First-principles data

| Formula | System | Functional | Remark | Gibbs energy of reaction at 25 °C [kJ/mol] |
|---|---|---|---|---|
| transformation of HF plus GeHF₂(GeH₃) into GeF₃(GeH₃) plus H₂ under aqueous conditions | 1 M in pure H2O, no dissociation, no explicit solvent waters | LC-ωPBE-D3(BJ)/SMD//B3LYP-D4 | checked against only a few measurements; the continuum hydrates HF too weakly | -41.8 |